How well do first-principles methods describe ThSe3 (P21/m)?

Density: experiment: 6.69 g/cm³ (ZrSe3 type, directly measured, not X-ray); 6.77 g/cm³ (ZrSe3 type, X-ray density from lattice parameters, X-ray diffraction) | calculated: r2SCAN+rVV10 6.7 g/cm³; rev-vdW-DF2 6.74 g/cm³; r2SCAN+D3(BJ) 6.69 g/cm³; vdW-DF-cx 6.86 g/cm³